Q: What does r2SCAN give for monoclinic Na2ZrSe2S (space group C2/m, no. 12)?
A: The formation energy is -1.60 eV per atom.

Task: estimate the r2SCAN result for La2Ni3AlGe4 (space group P-4m2).
Answer: absorptive part of the interband relative permittivity at 0.5 eV 43, absorptive part of the interband relative permittivity at 0.75 eV 27, absorptive part of the interband relative permittivity at 1 eV 22, absorptive part of the interband relative permittivity at 1.25 eV 18, absorptive part of the interband relative permittivity at 1.5 eV 16 and absorptive part of the interband relative permittivity at 2 eV 15

Q: What does HSE06 give for trigonal TlPbDyCl6 (thallium lead dysprosium chloride) (space group P-31c, no. 163) (remark: 4f levels left out)?
A: The calculated minimum direct band gap is 4.99 eV.

Q: What does r2SCAN+rVV10 give for monoclinic C22H14Br2F4N6O2Zn (space group C2, no. 5)?
A: The effective mass of electrons is 8.00 mₑ.

Q: What does r2SCAN+rVV10 give for monoclinic CsLaGeSe4 (space group P2_1, no. 4)?
A: The electron effective mass along b is 0.42 mₑ, the conduction-band effective mass at 5° from the a axis is 1.4 mₑ and the electron effective mass at 5° from the normal to the ab plane is 3.5 mₑ.

Q: What does HSE06 give for trigonal nickel tantalate (space group P321, no. 150)?
A: The calculated minimum direct band gap is 4.52 eV and the calculated band gap including spin-orbit coupling is 4.27 eV.

Q: What does r2SCAN give for monoclinic intermetallic La4Ni5Cu2 (space group P2/m, no. 10)?
A: The calculated band gap is 0.00 eV.

Task: estimate the r2SCAN result for orthorhombic Hf4O (hafnium oxide) (space group Fdd2, no. 43).
Answer: elastic stiffness constant C11 280 GPa, elastic stiffness constant C12 93.8 GPa, elastic stiffness constant C13 72.9 GPa, elastic stiffness constant C22 233 GPa, elastic stiffness constant C23 126 GPa and elastic stiffness constant C33 216 GPa

Q: What does r2SCAN+U give for tetragonal Sr2MnCrCmO7 (space group I4mm, no. 107)?
A: The formation energy is -2.84 eV per atom.

Q: What does r2SCAN give for Ir-193 Mossbauer data on orthorhombic intermetallic CaIrInSn (space group Amm2, no. 38)?
A: The mean isomer shift δ with respect to metallic iridium is 0.04 mm/s.

Q: What does r2SCAN+rVV10 give for monoclinic Mn2VSe3 (manganese vanadium selenide) (space group P2_1/m, no. 11)?
A: The V-site Vzz is 2.08 ×10²¹ V/m², the quadrupole asymmetry parameter for vanadium is 0.14, the absolute value of the nuclear quadrupole coupling constant of vanadium is 2.62 MHz and the maximum vanadium nuclear quadrupole resonance (NQR) frequency is 0.560 MHz.

Task: estimate the r2SCAN result for rhombohedral Ca2Pt3Si (calcium platinum silicide) (space group R-3m, no. 166).
Answer: Ca-site Vzz 0.28 ×10²¹ V/m², quadrupole asymmetry parameter for calcium 0.00, absolute value of the nuclear quadrupole coupling constant of calcium 0.279 MHz, maximum calcium nuclear quadrupole resonance (NQR) frequency 0.060 MHz, Si-site Vzz 0.14 ×10²¹ V/m² and quadrupole asymmetry parameter for silicon 0.00